DFT results

K5NaSe3 (P-62m) | WC | atomic volume: 35.3 Å³ per atom
W2GeSi3 (Cm), +1% uniaxial strain along [001] | DFT (PBEsol) | average DOS within approximately ±0.2 eV of the Fermi level: 0.115 states/eV per atom | E(ε) − E(0): 1.537 meV/atom | axial stress under uniaxial loading (tensile positive): 3.620 GPa